Within HSE06, a neutral vacancy on the Ga sublattice (VGa) (site 2 of 3) in InGa5AsSb5 (P2, No. 3) (24-atom cell) is found to have a calculated largest energy gap near the Fermi level of 0.406 eV and a calculated energy gap between occupied and unoccupied states of 0.000 eV. AgNCO (P21/m) was studied in DD-RSH-CAM, where its calculated largest energy gap near the Fermi level equals 5.928 eV and its calculated energy gap between occupied and unoccupied states equals 5.928 eV. melilite-type Be2Y2SiO7 was studied in r²SCAN+D3(BJ), where its calculated largest energy gap near the Fermi level equals 5.952 eV and its calculated energy gap between occupied and unoccupied states equals 5.952 eV. Within M06-SX, a substitutional P impurity at the Te site (PTe) in Ag2TeI4 (I4/m, No. 87) (1 in 4) is found to have a calculated largest energy gap near the Fermi level of 1.672 eV, a calculated energy gap between occupied and unoccupied states of 1.672 eV, a total spin moment per cell of 1 Bohr magnetons and a largest local spin magnetic moment μ_spin of 0.403 Bohr magnetons.